DFT results

Task: estimate the GFN1-xTB (tight binding) result for a neutral Si-site vacancy (VSi) (site 1 of 10) in SnGeSi10 (space group Cm, #8) (36-atom supercell).
Answer: theoretical HOMO-LUMO energy gap ΔEHL 0.000 eV

Q: What does LDA give for neutral Li on the Ru site (LiRu) in LiRuN (space group P63mc, #186) (24-atom supercell, +1.6% in-plane biaxial strain, (0001)-oriented in the ordered crystal's frame)?
A: The theoretical HOMO-LUMO energy gap ΔEHL is 0.000 eV.

Task: estimate the LDA result for a neutral Al-site vacancy (VAl) (site 2 of 2) in InAl2As3 (space group P3m1, #156) (24-atom supercell) (remark: doubtful: the moment doesn't fit the electron count, so bands are partly filled on this k-mesh).
Answer: theoretical HOMO-LUMO energy gap ΔEHL 0.000 eV

Q: What does GFN1-xTB (tight binding) give for Bi incorporated on the W sublattice (BiW) in WMoS3Se (space group P3m1, #156) (1 out of 4) (remark: doubtful: it relaxed to a cell whose proportions differ from the given one's by over 8%)?
A: The theoretical HOMO-LUMO energy gap ΔEHL is 0.000 eV.

Q: What does LDA give for ordered Sn0.125Si0.875 (space group Amm2, #38)?
A: The theoretical HOMO-LUMO energy gap ΔEHL is 0.115 eV.

Task: estimate the HSE06+D3(BJ) result for In3Al2NAs4 (space group Cm).
Answer: theoretical HOMO-LUMO energy gap ΔEHL 0.132 eV

Q: What does PBE give for Br incorporated on the Se sublattice (BrSe) (site 3 of 4) in MoSSe (space group P3m1, #156) (8.33% Br substitution)?
A: The theoretical HOMO-LUMO energy gap ΔEHL is 0.000 eV.

Task: estimate the r2SCAN result for F incorporated on the O sublattice (FO) in thenardite (sodium sulphate) (space group Fddd, #70) (1 out of 16) (remark: doubtful).
Answer: theoretical HOMO-LUMO energy gap ΔEHL 1.729 eV

Q: What does r2SCAN+rVV10 give for Bi incorporated on the W sublattice (BiW) in ordered W0.5Mo0.5Se2 (space group P-6m2, #187) (+2.4% biaxial strain in the (0001) plane, 1/4 doping)?
A: The theoretical HOMO-LUMO energy gap ΔEHL is 0.000 eV.

Q: What does PBEsol give for a neutral Sn vacancy in rock-salt SnTe (space group Fm-3m) (32-atom cell) (remark: doubtful: the moment doesn't fit the electron count, so bands are partly filled on this k-mesh)?
A: The theoretical HOMO-LUMO energy gap ΔEHL is 0.000 eV.

Q: What does PBE give for Cu substituting for Hg in LiHgP (space group R3m) (under +3% of biaxial strain in the (111) plane, 1 in 8)?
A: The theoretical HOMO-LUMO energy gap ΔEHL is 0.000 eV.

Q: What does PBE give for a neutral Si interstitial (Si_i) in HfSiS (space group P4/nmm, #129) ((001)-oriented, in-plane biaxial strain of -1%, supercell size 24 atoms)?
A: The theoretical HOMO-LUMO energy gap ΔEHL is 0.000 eV.

Task: estimate the LDA result for Cu substituting for Zn in CdZn2O3 (space group Imm2) (1 in 10).
Answer: theoretical HOMO-LUMO energy gap ΔEHL 0.000 eV

Task: estimate the r2SCAN+rVV10 result for S incorporated on the Te sublattice (STe) (next to 3 Sb) in GeSb2Te4 (GST124) (space group R3m, #160) (1 out of 16).
Answer: theoretical HOMO-LUMO energy gap ΔEHL 0.141 eV

Task: estimate the PBEsol result for ordered Ge0.25Si0.75 (space group P2/m, #10).
Answer: theoretical HOMO-LUMO energy gap ΔEHL 0.128 eV

Q: What does RPBE give for a neutral Ge-site vacancy (VGe) (site 4 of 5) in ordered Ge0.625Si0.375 (space group P3m1, #156) (32-atom supercell)?
A: The theoretical HOMO-LUMO energy gap ΔEHL is 0.000 eV.

Task: estimate the vdW-DF result for Te incorporated on the Se sublattice (TeSe) (site 3 of 5) in Cd3Hg3SSe5 (space group P3m1, #156) (1 out of 15).
Answer: theoretical HOMO-LUMO energy gap ΔEHL 0.000 eV

Q: What does vdW-DF-cx give for Bi incorporated on the W sublattice (BiW) in WMoS2Te2 (space group P3m1, #156) (1 out of 4)?
A: The theoretical HOMO-LUMO energy gap ΔEHL is 0.000 eV.

Task: estimate the HSE06 result for a neutral Ge interstitial in 4H-Ge (space group P63/mmc) (32-atom cell) (remark: doubtful: the moment doesn't fit the electron count, so bands are partly filled on this k-mesh).
Answer: theoretical HOMO-LUMO energy gap ΔEHL 0.000 eV, cell spin magnetic moment 0.943 Bohr magnetons and maximum spin magnetic moment on a single atom 0.140 Bohr magnetons

Task: estimate the r2SCAN result for ordered Sn0.25Ge0.75 (space group P-3m1, #164).
Answer: theoretical HOMO-LUMO energy gap ΔEHL 0.000 eV

Task: estimate the PBEsol result for the neutral Li interstitial (Li_i) in Ga3AsSb2 (space group I-4m2, #119) (30-atom supercell).
Answer: theoretical HOMO-LUMO energy gap ΔEHL 0.000 eV

Task: estimate the PBE result for the neutral Li interstitial (Li_i) in Ga2AlInAs2BiSb (space group Pm, #6) (32-atom supercell).
Answer: theoretical HOMO-LUMO energy gap ΔEHL 0.000 eV

Q: What does r2SCAN give for Ag incorporated on the Fe sublattice (AgFe) in C11b FeAl2 (20% Ag substitution)?
A: The theoretical HOMO-LUMO energy gap ΔEHL is 0.000 eV.

Task: estimate the PBE result for a neutral W-on-Te antisite (site 1 of 4) in W3MoSe4Te4 (space group P3m1) (36-atom cell).
Answer: theoretical HOMO-LUMO energy gap ΔEHL 0.000 eV

Q: What does AM05 give for a neutral Ge-site vacancy (VGe) in chalcopyrite zinc germanium arsenide (space group I-42d, #122) (32-atom supercell)?
A: The theoretical HOMO-LUMO energy gap ΔEHL is 0.000 eV.

Q: What does HSE06@PBE give for a neutral P-on-Ga antisite in In2GaP2As (space group Imm2) (30-atom cell)?
A: The theoretical HOMO-LUMO energy gap ΔEHL is 0.492 eV.

Task: estimate the GFN1-xTB (tight binding) result for PbGeSi14 (space group P-42m, #111).
Answer: theoretical HOMO-LUMO energy gap ΔEHL 0.000 eV

Task: estimate the LDA result for tetradymite-type Sb2SeTe2 (space group R-3m) (under +2% of biaxial strain in the (0001) plane).
Answer: theoretical HOMO-LUMO energy gap ΔEHL 0.030 eV

Task: estimate the PBE result for Si substituting for P (site 2 of 2) in Al2PSb (space group Ima2) (1 in 8).
Answer: theoretical HOMO-LUMO energy gap ΔEHL 0.000 eV

Q: What does LDA give for PbSnSSe (space group Pmm2, #25)?
A: The theoretical HOMO-LUMO energy gap ΔEHL is 0.061 eV.

Q: What does LDA give for ordered HgS0.5Se0.5 (space group P-4m2, #115)?
A: The theoretical HOMO-LUMO energy gap ΔEHL is 0.000 eV.

Q: What does PBE+D3(BJ) give for neutral In on the Te site (InTe) (next to 3 Ga) in InGa3Te2Se2 (space group P3m1, #156) (32-atom supercell)?
A: The theoretical HOMO-LUMO energy gap ΔEHL is 0.000 eV.